First-principles data

Compound; Space group; System; Functional; Result
O6 Sn1 Ta2; C2/c, No. 15; +1% uniaxial strain along [010]; PBEsol; "strain energy per atom 0.563 meV atom⁻¹; uniaxial stress (tension positive) 1.415 GPa"
Cu13 Pd2; P-1, No. 2; -; GAM; near-Fermi-level density of states (DOS, window half-width ≈ 0.4 eV) 0.310 states/eV per atom